Calculated properties

Formula; Symmetry; Case; Functional; Specific surface energy [J m-2]
CrDyO4(101) surface; I4_1/amd; top layer O, then CrO and O; DFT (r2SCAN); 0.93